Calculated properties

1. BaV$_2$O$_6$H in P1, #1: r2SCAN+U net spin moment 0.00 Bohr magnetons per atom
2. Ba$_2$LiNaF$_6$ in Fm$\bar{3}$m, #225: r2SCAN+rVV10 net spin moment 0.00 Bohr magnetons per atom
3. FeLi$_2$O$_3$ in C2/m, #12: DFT-r2SCAN formation energy from the elements -1.89 eV per atom
4. Tl2ReF6 in Fm-3m: r2SCAN+rVV10 cell volume per atom 17.0 Å3/atom